Calculated properties

compound, symmetry, system, method, result
FeGa6Ge2, "P-62m, No. 189", -, MACE-MPA-0 (machine-learned potential), formation energy 0.0 eV per atom
Na2AgBiS4, P4/n, P-4 order with 33% unlike pairs, mBJ, hole mass (harmonic mean over directions) 2.780 m_e